DFT results

According to LDA, Al3P2As (Imm2, orthorhombic) (+0.8% biaxial strain in the (001) plane) has a lowest optical phonon frequency at Γ (imaginary shown as negative) of 108.8 cm-1 and an average ε_∞ of 8.723.
At the GGA-PBE level, GaAlPSb (R3m, rhombohedral) (+2% biaxial strain in the (0001) plane, other dimensions held) shows a lowest optical phonon frequency at Γ (imaginary shown as negative) of 71.79 cm-1.
According to SevenNet-l3i5 (machine-learned potential), Ti2PbSnO6 (R-3, rhombohedral) has a lowest optical phonon frequency at Γ (imaginary shown as negative) of -48.98 cm-1.
At the SevenNet-0 (machine-learned potential) level, BaNbMnBi2 (I-4m2) shows a lowest optical phonon frequency at Γ (imaginary shown as negative) of 35.43 cm-1.
According to GGA-PBE, ScInN2 (R-3m, rhombohedral) (+1% biaxial strain in the (10-10) plane) has a lowest optical phonon frequency at Γ (imaginary shown as negative) of 113.9 cm-1.
According to r²SCAN, InCuGa2O4 (P-6m2, hexagonal) has a lowest optical phonon frequency at Γ (imaginary shown as negative) of 53.90 cm-1.
At the MACE-MPA-0 (machine-learned potential) level, TiCrC (R3m, rhombohedral) shows a lowest optical phonon frequency at Γ (imaginary shown as negative) of 200.3 cm-1.
According to MACE-MPA-0 (machine-learned potential), wurtzite indium(III) antimonide (P63mc, hexagonal) (-0.5% biaxial strain in the (11-20) plane) has a lowest optical phonon frequency at Γ (imaginary shown as negative) of 34.72 cm-1.
At the MACE-MPA-0 (machine-learned potential) level, Ag9In2Ga (P2/m, monoclinic) (remark: doubtful) shows a lowest optical phonon frequency at Γ (imaginary shown as negative) of 35.48 cm-1.
At the MACE-MPA-0 (machine-learned potential) level, AuB3O6 (C2, monoclinic) (on the lattice of LaB3O6) shows a lowest optical phonon frequency at Γ (imaginary shown as negative) of 66.90 cm-1.
According to WC, a sheet of BiSbTe3 has a lowest optical phonon frequency at Γ (imaginary shown as negative) of 43.03 cm-1.
According to PET-OMAD-S+D3(BJ) (machine-learned potential), HfZrSe4 (P-3m1) has a lowest optical phonon frequency at Γ (imaginary shown as negative) of 35.66 cm-1.
At the PET-MAD-S 1.6 (machine-learned potential) level, KCo2In9 (P6/mmm, hexagonal) (at 0.5 GPa) shows a lowest optical phonon frequency at Γ (imaginary shown as negative) of 17.57 cm-1.
At the LDA level, WMoS2Te2 (P-6m2, hexagonal) (at 4 GPa) shows a lowest optical phonon frequency at Γ (imaginary shown as negative) of 42.23 cm-1.
According to GGA-PBEsol, MgGa2GeN4 (Pmm2, orthorhombic) has a lowest optical phonon frequency at Γ (imaginary shown as negative) of 137.9 cm-1.
According to GGA-PBE, NaCl-type cesium fluoride (+3% biaxial strain in the (001) plane) has a lowest optical phonon frequency at Γ (imaginary shown as negative) of 69.27 cm-1.
At the LDA level, In2NP (P3m1) shows a lowest optical phonon frequency at Γ (imaginary shown as negative) of 57.53 cm-1.
According to PET-OMat-S (machine-learned potential), CdHgS2 (R3m, rhombohedral) has a lowest optical phonon frequency at Γ (imaginary shown as negative) of 32.69 cm-1.
According to r²SCAN, CuPt-ordered GaAlAs2 has a lowest optical phonon frequency at Γ (imaginary shown as negative) of 70.57 cm-1.
At the PBE+SOC level, a sheet of Sc2Se2Te (+2.4% biaxial strain in its plane) shows a lowest optical phonon frequency at Γ (imaginary shown as negative) of 54.14 cm-1.
At the MACE-MPA-0 (machine-learned potential) level, PbSnSe2 (R-3m, rhombohedral) (on the lattice of PbSnS2) shows a lowest optical phonon frequency at Γ (imaginary shown as negative) of 70.92 cm-1.
At the SevenNet-0 (machine-learned potential) level, CaAl2SnO6 (R32, rhombohedral) shows a lowest optical phonon frequency at Γ (imaginary shown as negative) of -201.2 cm-1.
According to MACE-MPA-0 (machine-learned potential), Li4In2GaSb (R-3m, rhombohedral) has a lowest optical phonon frequency at Γ (imaginary shown as negative) of 38.24 cm-1.
At the GGA-PBEsol level, KAlTe2 (I4/mcm, tetragonal) (+2% biaxial strain in the (001) plane, other dimensions held) shows a lowest optical phonon frequency at Γ (imaginary shown as negative) of 55.84 cm-1, an average ε_∞ of 6.385 and a long-wavelength refractive index n_∞ averaged over polarisation directions of 2.527.